First-principles data

Compound, Space group, System, Method, Remark, Result
AlMo(BO3)2, R-3, "temperature: 300, mass of: Al, mass: 96.0", "Boltzmann equation in r2SCAN+U, with Al's mass set to 96", without scattering by spins, "κ_lat,b(300 K) from r²SCAN+U BTE calculations with the mass of one atomic species changed 29.53 W/m-K; lattice thermal conductivity along the c axis at 300 K (BTE, r2SCAN+U, one element's mass altered) 23.70 W/m-K"
tungsten dioxide (WO2), Fm-3m, "temperature: 300, mass of: O, mass: 4.0", "Boltzmann equation in r2SCAN+U, with O's mass set to 4", without scattering by spins, "κ_lat,b(300 K) from r²SCAN+U BTE calculations with the mass of one atomic species changed 102.53 W/m-K; lattice thermal conductivity along the c axis at 300 K (BTE, r2SCAN+U, one element's mass altered) 102.53 W/m-K"
CoCr(BO3)2, R-3, "temperature: 300, mass of: Cr, mass: 69.7", "Boltzmann equation in r2SCAN+U, with Cr's mass set to 69.7", without scattering by spins, "κ_lat,b(300 K) from r²SCAN+U BTE calculations with the mass of one atomic species changed 46.61 W/m-K; lattice thermal conductivity along the c axis at 300 K (BTE, r2SCAN+U, one element's mass altered) 38.76 W/m-K"
cubic nickel oxide, -, "temperature: 300, mass of: O, mass: 4.0", "Boltzmann equation in r2SCAN+U, with O's mass set to 4", without scattering by spins, "κ_lat,b(300 K) from r²SCAN+U BTE calculations with the mass of one atomic species changed 88.31 W/m-K; lattice thermal conductivity along the c axis at 300 K (BTE, r2SCAN+U, one element's mass altered) 88.31 W/m-K"
AlCr(BO3)2, R-3, "temperature: 300, grain: 20, mass of: Al, mass: 52.0", "Boltzmann equation in r2SCAN+U, with Al's mass set to 52", without scattering by spins, "κ_lat,b(300 K) from r²SCAN+U BTE calculations with the mass of one atomic species changed 36.36 W/m-K; lattice thermal conductivity along the c axis at 300 K (BTE, r2SCAN+U, one element's mass altered) 31.83 W/m-K; κ_l,avg (grain size 20 nm, T = 300 K, BTE/r2SCAN+U, mass of one species changed) 10.56 W/m-K"
GeV2O4, Fd-3m, "temperature: 300, mass of: Ge, mass: 28.1", "Boltzmann equation in r2SCAN+U, with Ge's mass set to 28.1", without scattering by spins, "κ_lat,b(300 K) from r²SCAN+U BTE calculations with the mass of one atomic species changed 44.04 W/m-K; lattice thermal conductivity along the c axis at 300 K (BTE, r2SCAN+U, one element's mass altered) 44.04 W/m-K"